Calculated properties

r2SCAN meta-GGA predicts that an O vacancy near the interface of nitrided SiO2 on the polar faces of 4H-SiC (5.4 Å into the amorphous SiO2 from interface 2, the C face, (000-1), of 4H-SiC against nitrided SiO2, at a site bonded to 2 Si) (remark: one site in one model; a metastable level in HSE06; a lower state of another sort isn't counted; not converged with the cell's size; the same calculation in HSE06 missed its lab check) has a (+2/+1) charge transition level above the VBM of 4H-SiC of 0.52 eV.